First-principles data

the reactant complex of the gas-phase ligand exchange TaH(CH3)2Cl2 + AlH3 → TaH2(CH3)Cl2 + AlH2(CH3), singlet by r2SCAN-D4//ωB97X-D3(BJ) (remark: not checked against measurements) -> enthalpy at 298 K relative to the separated reactants -113.7 kJ/mol
reactant complex of the gas-phase ligand exchange Rh(Me-amd)(CO)2 + Al(CH3)3 → Rh(CH3)(CO)2 + Al(Me-amd)(CH3)2, singlet; Me-amd: N,N'-dimethylacetamidinate by ωB97M-V//ωB97X-D3(BJ) (remark: not checked against measurements) -> enthalpy at 298 K relative to the separated reactants -102.4 kJ/mol